According to HISS, SrTiF6 (R-3m) (-1.5% biaxial strain in the (0001) plane) has a calculated E_g^dir of 7.667 eV.
According to r²SCAN, BiCuS4Zr (Imma) has a calculated E_g^dir of 0.618 eV.
At the HSE06 level, Al3In2N5 (R-3m) shows a calculated E_g^dir of 3.624 eV.
At the HSE06 level, GaIn3Mg2O8 (R-3m) (-3.6% biaxial strain in the (11-20) plane, other dimensions held) shows a calculated E_g^dir of 4.061 eV.
At the HSE03 level, cristobalite-type BO4P (at 8 GPa) shows a calculated E_g^dir of 10.28 eV.
At the rVV10 level, SSb2SeTe (P21/m) (+1% biaxial strain in the (010) plane) (remark: doubtful: the gap is so narrow that the bands may be crossed or inverted) shows a calculated E_g^dir of 0.220 eV.
At the r²SCAN level, chalcopyrite ZnSiP2 (I-42d) (+0.8% uniaxial strain along [100]) shows a calculated E_g^dir of 1.533 eV. Experimentally, unstrained ZnSiP2 (I-42d) has a smallest direct gap of 2.96 eV (300 K, electroreflectance).
At the HSE06 level, Hg2MgTe6Zn3 (P3m1) shows a calculated E_g^dir of 1.143 eV.
According to r²SCAN, AgAuCa2O4 (C2/m) has a calculated E_g^dir of 1.522 eV.
According to r²SCAN, LuNaPo2 (R-3m) (+2.4% uniaxial strain along [11-20]) has a calculated E_g^dir of 1.944 eV.
At the LDA (VWN) level, CdI2-type S2Si (P-3m1) (+1.2% shear strain between [11-20] and [0001]) shows a calculated E_g^dir of 1.814 eV.
At the HSE06 level, Al3PSb2 (I-4m2) (at 1.5 GPa) shows a calculated E_g^dir of 1.511 eV.